interstitial O2 in a-InGaZnO4 was studied in DFT (r2SCAN) (remark: a learned potential made the glass; not checked against measurements; it may sooner change its charge at most sites; a lower hop is often missed; one hop doesn't show how mobile it is; the sites that gave a value needn't be typical), where its SD of the minimum one-step O2 hopping barrier across sites bordering voids (charge state 0) equals 0.80 eV.